Simulation summary

1. Ga adatom on a freestanding 2H-WSe2 monolayer: r²SCAN+rVV10 (remark: not checked against measurements) E^f[X^0] with μ_Ga fixed at bulk elemental Ga 2.09 eV
2. C on S's site beside C on S's site in the same plane in free-standing monolayer 2H-WS2: r²SCAN+rVV10 (remark: not checked against measurements) formation energy when neutral (from graphite and α-S) 7.57 eV
3. Ga adatom on a freestanding 2H-MoTe2 monolayer: rev-vdW-DF2 (remark: not checked against measurements) E^f[X^0] with μ_Ga fixed at bulk elemental Ga 1.36 eV